Calculated properties

| compound | space group | system | method | remark | result |
|---|---|---|---|---|---|
| RbNa2SbSeS3 | #8 | - | r²SCAN | - | electron effective mass m* 0.96 m_e |
| HfCuIn | #186 | - | mBEEF | - | formation energy -0.24 eV atom⁻¹ |
| Cd6S3Se2Te | #12 | - | PBEsol | - | DOS within ~0.4 eV of E_F 0.192 states/eV per atom; VRH shear modulus G 31.35 GPa; Hill-averaged Young's modulus 82.20 GPa; Hill-averaged Poisson ratio 0.311; polycrystalline longitudinal sound velocity 4.124 km s⁻¹; transverse elastic wave velocity in the polycrystal 2.160 km s⁻¹ |
| delta-AuSn | #194 | +1% uniaxial strain along [11-20], other dimensions held | PET-OMat-S (machine-learned potential) | - | lowest zone-centre optic mode frequency (negative when imaginary) 41.34 1/cm |
| PbCdSTe | #8 | - | PBEsol | - | average Cd-site bond length (first coordination sphere) 2.865 Å |
| LuH2Se2Cl | #11 | - | PBEsol | - | cell volume per atom 19.2 Å³ per atom |
| BaSr5Ga6 | #8 | - | HSE06 | doubtful: it includes the strain energy of another functional's geometry | mixing energy relative to BaGa and SrGa in the R-3m structure 1.073 meV per atom |
| GeSiC2 | P-4m2 | +3% biaxial strain in the (001) plane, other dimensions held | RS-DDH | - | theoretical minimum vertical band gap 2.559 eV |